First-principles data

N_O near the SiO2/GaN polar-face interfaces, 2.3 Å from the Ga-face GaN (0001) interface (interface 1) into the amorphous SiO2, bonded to 2 Si
functional: HSE
remark: one site in one model; this method missed its lab check; includes rebonding
vertical level above valence band of GaN (charge 0 to -1): 3.45 eV
relaxation energy after the vertical transition (charge 0 to -1): 1.51 eV
vertical level above valence band of GaN (charge -1 to 0): 0.21 eV
relaxation energy after the vertical transition (charge -1 to 0): 1.74 eV
mass-weighted displacement ΔQ between the charge states (0/-1): 10.3 amu^½ Å